Simulation summary

PET-MAD, by heating in classical dynamics predicts that Rb2TaSbO6 (C2/m) (temperature: 1200) has a T_s (first symmetry-changing transition of the MD-averaged structure, universal ML potential) of 112 K.

PET-MAD, by heating in classical dynamics gives Tl2GeTe3 (Pnma) (temperature: 800) a T_s (first symmetry-changing transition of the MD-averaged structure, universal ML potential) of 475 K.

PET-OMat, by heating in classical dynamics gives Ag2Cu3Ru2Gd12 (Imm2) (temperature: 800) a T_s (first symmetry-changing transition of the MD-averaged structure, universal ML potential) of 425 K.